DFT results

We ran HISS on an aluminum self-interstitial (Alᵢ) in wurtzite AlN (space group P6₃mc) (total magnetization (μB): 1 for q = +2, 0 for q = +1) (remark: one charge is never the lowest (negative U); this method missed its lab check) and found that its ε(2+/+) − Ev is 4.04 eV and its Ec − ε(2+/+) is 2.58 eV. When C on Al's site next to a vacancy of Al in alpha-Al2O3 (space group R-3c) (in its lowest form at each charge) is calculated with HSEsol (remark: the spin is unsure; the supercell may bias an open shell's anisotropy; not checked against measurements), the slope of the defect formation energy versus biaxial strain in the (001) plane (tensile positive) for charge state 0 is 47 meV/%, the strain derivative of the defect formation energy for uniaxial stress along [100] (tensile strain positive), charge state 0, minimum over defect orientations is 8 meV/% and the rate of change of the formation energy with uniaxial-stress tensile strain along [100], q = 0, highest value over orientations is 29 meV/%. We ran r²SCAN+rVV10 on the etch step (*O)2SiF2 + ClF3(g) → (*O)SiF3 + *OClF2 (ClF3 breaking the Si-O back bond) on a-SiO₂ (4.1 F/nm²) (at the silicon atom that originally has 1.56 and 1.58 Å Si-F bonds and 1.60 and 1.61 Å Si-O bonds, losing the 1.61 Å bond, 1.45 nm² per cell) (remark: not checked against measurements; one patch of a glass that a learned potential made; one site of one small amorphous model; the surface is metastable, as it has a lower form) and found that its E_ads of the reactant (negative if bound) is -0.54 eV and its energy of the product state with respect to the non-interacting reactants is -0.24 eV. When Si diffusion along the Σ11 (113)[11̄0] symmetric tilt grain boundary in fcc Ir is calculated with DFT-r2SCAN (remark: this method missed its lab check), the Q along [11̄0] (formation + migration) is 2.70 eV, the Q along [332̄] (formation + migration) is 3.22 eV, the minimum activation energy over directions, referenced to bulk diffusion is -0.51 eV and the activation energy in the easiest direction minus the bulk value, plus the segregation energy is -1.05 eV.